DFT results

- Ga$_{4}$InAlP$_{4}$As$_{2}$ in Cm, (010) facet, 5.9 Å film: HSE06@PBE electron affinity 4.89 eV
- TiAsCl in No. 156, 2D sheet, thickness of 2 layers: HSEsol (remark: doubtful) electron affinity 4.15 eV
- MgCd$_{2}$Te$_{3}$(11$\bar{2}$0) surface in No. 156, 9.3 Å thick: r²SCAN+D4 electron affinity 3.65 eV
- BiSb3Se4Te2 in Pm, sheet, 2 layers: DFT-LDA (remark: doubtful) electron affinity 4.86 eV
- InGaN2, (11-20) film, about 8 Å thick (on the ordered crystal's own axes), with Sc for the outermost In: DFT-LDA electron affinity 3.14 eV
- NaLiSe in F-43m, (110) surface, 18.4 Å film: HSE06@PBE (remark: doubtful: the cells may differ in a second way, such as a distortion that only some of them made, so their differences needn't come from the stated change) electron affinity 1.99 eV
- SrBiS$_{2}$F in No. 129, 2D sheet, thickness of 2 layers: r²SCAN+D3(BJ) electron affinity 4.36 eV
- Cd2SSe in R3m, (11-20) surface, 6.3 Å film: PBE+D4 electron affinity 4.04 eV
- MgZnO$_{2}$(11$\bar{2}$0) surface in No. 160, 8.0 Å thick: r²SCAN electron affinity 3.23 eV
- diamond-cubic Ge(110) surface in No. 227, d$_{slab}$ = 4.0 Å, hydrogen termination: GGA-PBE electron affinity 3.19 eV
- PtPdSe4 in P21/c, (001) surface, 8.9 Å film: HSE06@PBE electron affinity 4.46 eV
- SnGeSeTe(11$\bar{2}$0) surface in No. 160, 6.4 Å thick: GGA-PBE electron affinity 4.17 eV
- gamma-LiAlO$_{2}$(001) surface, 4.7 Å thick: GGA-PBE electron affinity 2.53 eV
- α-ZrNBr, 2D sheet, 1-layer: r²SCAN+D3(BJ) electron affinity 4.46 eV
- In$_{2}$PSb(11$\bar{2}$0) surface in No. 160, 6.7 Å thick: GGA-PBE electron affinity 4.41 eV
- ZrSSe in P3m1, sheet, 5 layers: PBE+D3(BJ) (remark: doubtful) electron affinity 5.34 eV